First-principles data

Crystal; Symmetry; Case; Functional; Volume occupied by a single inserted F atom [Å^3]; Change in total magnetic moment of the cell on adding one F atom [μB]
ZnCdTe2; I-42d; F interstitial defect; r2SCAN+rVV10; 1.6; 0.00
Sn5Te7; C2/m; F interstitial defect; r2SCAN+rVV10; 75.3; 0.00